Pb2CGe (space group No. 186), [1-100] axis strained uniaxially by +1.2%; PBE; volume 26 A^3/atom
GaAlAsSb (space group No. 160); r²SCAN+D3(BJ); volume 25 A^3/atom